low-density amorphous InGaZnO4 (5.24 g/cm³), O atom (of a hydroxyl; neighbours Ga at 1.94 Å (which has 4 O), Zn at 2.11 Å (4 O), In at 2.24 Å (6 O); H at 0.974 Å; 0.97 Å from the defect) at interstitial H (charge +1; as a hydroxyl; nearest metals Ga at 2.3 Å, Zn at 2.6 Å, In at 2.6 Å, Zn at 3.1 Å and Zn at 3.4 Å), 1 eV line broadening, absolute energy scale set by the measured peak of ZnO by LAK with a full core hole on r2SCAN geometries (remark: not checked against measurements; a learned potential made the glass) → cross section at the 1st of 3 maxima in the O K-edge NEXAFS spectrum 1.95 Mb, O K-edge XAS peak cross-section (peak 2 of 3) 0.71 Mb, O K-edge absorption cross section at the 3rd of 3 peaks 0.67 Mb
amorphous In-Ga-Zn-O (In:Ga:Zn = 2:1:2), O atom (neighbours Zn at 1.93 Å (which has 4 O), In at 2.04 Å (5 O), In at 2.20 Å (6 O)), pristine, quenched model 6, 1 eV broadening, energies calibrated against the measured ZnO peak by r2SCAN with a full core hole (remark: not checked against measurements; a learned potential made the glass) → cross section at the 1st of 4 maxima in the O K-edge NEXAFS spectrum 0.84 Mb, O K-edge XAS peak cross-section (peak 2 of 4) 0.86 Mb, O K-edge absorption cross section at the 3rd of 4 peaks 0.41 Mb, σ_peak (O K-edge, peak 4 of 4) 0.44 Mb